With DFT-HSE06, we obtain for Bi_Sn in SnZn2O4 (P4122, no. 91) (remark: spin-orbit coupling matters here, and is left out; a charge may not be stable; the host's gap may be too narrow; this method missed its lab check) a transition level above valence band (+1/0) of 2.51 eV, a transition level below conduction band (+1/0) of 0.82 eV, a transition level above valence band (0/-1) of 2.57 eV and a transition level below conduction band (0/-1) of 0.76 eV. With HSE06 on r2SCAN geometries, we obtain for an In atom (bonded to 6 O; 3.55 Å from the defect) at an O vacancy (charge 0; the missing O was bonded to 1 In and 2 Zn; nearest metals In at 1.2 Å, Zn at 2.3 Å, Zn at 2.4 Å, In at 3.0 Å and Zn at 3.1 Å) in amorphous In-Ga-Zn oxide (In:Ga:Zn = 2:1:3) (remark: such values missed their lab check, which had only other elements; a learned potential made the glass; includes a lasting rearrangement of the glass) a quadrupole coupling C_Q of ¹¹⁵In of -138 MHz. With HSE06 (relaxed in HSE06), we obtain for fluorine substituting for oxygen in amorphous indium gallium zinc oxide (In:Ga:Zn = 2:2:1) (O site originally coordinated by Ga (1.83 Å), Zn (1.99 Å) and In (2.18 Å)) (remark: a learned potential made the glass; not checked against measurements; one site in one model) a transition level below conduction band (+1/-1) of -0.94 eV. Calculations on CH2 adsorbed on Si-terminated IrSi(011) (axes b < a < c) with rev-vdW-DF2 yield a shortest bond from adsorbate C to surface Si of 1.84 Å, a shortest bond from adsorbate C to surface Ir of 2.19 Å and a C-H bond length within the adsorbate of 1.09 Å. With PBE0-D3(BJ)//ωB97X-D3(BJ), we obtain for electron-impact ion-pair formation from gas-phase HfF4(CO) giving HfF3(CO)⁺ and F⁻ (remark: not checked against measurements) a thermochemical threshold energy at 0 K of 10.42 eV. With DFT-r2SCAN, we obtain for an O atom (neighbours Ga at 1.94 Å (which has 5 O), Ga at 2.10 Å (6 O), In at 2.25 Å (5 O), In at 2.28 Å (3 O); 2.38 Å from the defect) at an O vacancy holding one H (charge 0; as H on metal; the missing O was bonded to 2 In and 1 Ga; nearest metals Ga at 1.8 Å, In at 2.2 Å, In at 2.3 Å, Ga at 3.0 Å and Ga at 3.4 Å) in non-crystalline In-Ga oxide of metal composition In:Ga = 1:2 (remark: not checked against measurements; a learned potential made the glass; this form is never the stable one in HSE06) an isotropic ¹⁷O hyperfine coupling of -25.9 MHz, a principal ¹⁷O hyperfine value (smallest in size) of -17.3 MHz, a principal ¹⁷O hyperfine value (middle in size) of -17.7 MHz and a principal ¹⁷O hyperfine value (largest in size) of -42.7 MHz. Calculations on an interstitial O2 molecule in amorphous Ga2O3 (at a site beside a void where it rests at charge 0 as a triplet O2 molecule, with O bonded to no metal, and O bonded to no metal) with DD-PBE0 (remark: a learned potential made the glass; not checked against measurements, and a related check on crystals missed; one site in one model) yield a transition level below conduction band (0/-2) of 1.84 eV, a transition level below conduction band (0/-1) of 1.55 eV and a transition level below conduction band (-1/-2) of 2.14 eV. Calculations on C on As's site at the intrinsic stacking fault on (111) in InAs (F-43m) (charge -1) with PBEsol on rescaled r2SCAN geometries (VASP) (remark: not checked against measurements; uncertain by about 0.005 eV from the potential step across the fault) yield a segregation energy (on the site nearest the fault plane, negative if bound, from the side of the polar fault on which the guest's energy is lower) of 0.037 eV and a segregation energy (on the lowest site near the fault, negative if bound, from the side of the polar fault on which the guest's energy is lower) of 0.011 eV. With DFT-HSE06, we obtain for Cu_Hf in ordered Hf0.5Zr0.5O2 (Pc, no. 7) (polar orthorhombic phase, Hf and Zr in alternate (001) planes, charge -2, spin 1/2, about C1 symmetry, nucleus: O with 1 Hf at 2.11 Å, 2 Zr at 2.12 to 2.21 Å and 1 Cu at 2.19 Å, 2.19 Å from the atom with the most spin) an isotropic ¹⁷O hyperfine coupling a of -25.5 MHz, an axial ¹⁷O hyperfine coupling b (A∥ = a + 2b) of -7.99 MHz, a quadrupole coupling eQVzz/h of ¹⁷O of -0.70 MHz, a field-gradient asymmetry η of 0.66, a net spin on the atom (in its Voronoi cell) of 0.043 electrons and a net s spin on the atom (in its PAW sphere) of 0.003 electrons. With RPBE//r2SCAN+rVV10, we obtain for the ligand transfer F* + Si(CH3)4 → CH3* + SiF(CH3)3, which hands CH3 to a top Si atom (originally bonded to 3 N and 1 F) on β-Si3N4(0001) at a coverage of 6.0 F nm⁻² plus 6.0 NH nm⁻² (cell area 1.50 nm²) (remark: r2SCAN+rVV10 missed its lab check on barriers; a lower path may exist) an activation barrier (from the adsorbed state) of 3.91 eV, a transition-state energy (relative to the separated reactants) of 4.18 eV, a reverse barrier (from the adsorbed products) of 3.74 eV and an overall barrier (largest rise from any state to a later one, desorption included) of 4.18 eV. Calculations on a Mo atom (in ClMoO2; bonded to 2 O and Cl, and to 2 N of the surface) of reacted MoO2Cl2 (split into ClMoO2 (on Al and N) and Cl (on Al)) on clean AlN(10-10) (adsorption density 1.08 nm⁻²) with r2SCAN+rVV10 (remark: other products may be lower) yield a shortest bond length Mo-O of 1.67 Å, a longest bond length Mo-O of 1.84 Å, a bond length Mo-Cl of 2.71 Å, a shortest bond length Mo-N (to the surface) of 1.84 Å, a longest bond length Mo-N (to the surface) of 2.18 Å and a height above the adsorbate-free surface's top heavy atom of 1.4 Å. With RPBE//rev-vdW-DF2, we obtain for dissociation of adsorbed CH3NH into CH2NH* and H* on Si-terminated t-MoSi2(112) (tetragonal) (remark: not checked against measurements) a reaction energy (each species adsorbed separately) of 0.46 eV. Calculations on the reaction [C6H6N]* + WF6 → F* + [C6H6N]WF5 at a full inhibitor layer of aniline (bound by aniline + OH* → C6H6N* + H2O; 4.5 per nm²), less one molecule per cell, on amorphous Al2O3 with 7.2 OH per nm² (1.11 nm² cell, gas at 10 Pa) with transition-state theory on rev-vdW-DF2//r2SCAN+rVV10 (remark: not checked against measurements; from a constrained structure, not a true saddle; one patch of a glass that a learned potential made; the slab has a lower form; with estimated vibrations) yield a log10 of the net rate per site in s⁻¹, ignoring competing reactions (250 °C) of -9.7, a log10 of the net rate per site in s⁻¹, ignoring competing reactions (400 °C) of -7.7 and a log10 of the net rate per site in s⁻¹, ignoring competing reactions (550 °C) of -6.4. With DFT-HSE06, we obtain for As on N's site next to F on N's site in wurtzite GaN (P63mc) (in its lowest form at each charge) (remark: its two charges lie on unlike sites or axes; not checked against measurements) a transition level above valence band (+2/0) of 2.22 eV, a pressure coefficient of the transition level's height above the valence band (+2/0) of -3 meV/GPa and a pressure coefficient of the transition level's depth below the conduction band (+2/0) of 41 meV/GPa. Calculations on the (111) surface of Ni2Si (Pnma) (outer planes as cut: Si/Si/Ni/Ni at depths of 0.0/0.2/0.8/0.9 Å, axes: 5.0 × 3.7 × 7.0 Å) with RPBE//rev-vdW-DF2 (remark: not checked against measurements) yield a surface energy (at mid-range chemical potentials) of 1.86 J/m2. Calculations on the surface reaction cyclo[CH2CH2CHCHCH](ads) → CpH(ads) + H(ads) on RuAl(100) with Al termination with harmonic transition-state theory on RPBE//rev-vdW-DF2 yield a log10 of the forward rate constant in s⁻¹ (200 °C) of 0.6, a log10 of the forward rate constant in s⁻¹ (300 °C) of 2.7, a log10 of the forward rate constant in s⁻¹ (400 °C) of 4.3 and a log10 of the backward rate constant in s⁻¹ (300 °C, per site at unit coverages) of 3.1.